## Ta2WC3 (P63mc)
r2SCAN results
density ρ: 14.78 g cm⁻³
E_hull (compound itself excluded from the hull): 56 meV/atom
atomisation energy per atom: 8.25 eV/atom
electronic DOS g(EF): 0.12 per eV per atom

## CsO₂Sc₄SiTe₂ (P4/mmm, No. 123)
r2SCAN results
density ρ: 4.46 g cm⁻³
E_hull (compound itself excluded from the hull): 79 meV/atom
atomisation energy per atom: 5.17 eV/atom
electronic DOS g(EF): 0.27 per eV per atom

## FeIr₂Mg₂ (C2/m, No. 12)
r2SCAN results
density ρ: 10.19 g cm⁻³
E_hull (compound itself excluded from the hull): 93 meV/atom
atomisation energy per atom: 4.71 eV/atom
electronic DOS g(EF): 0.66 per eV per atom

## SiTe₂ (Fdd2, No. 43)
r²SCAN+rVV10 results
density ρ: 4.43 g cm⁻³
E_hull (compound itself excluded from the hull): 24 meV/atom
atomisation energy per atom: 3.33 eV/atom
experiment: SiTe2 (phase not stated): density = 4.39 g/cm³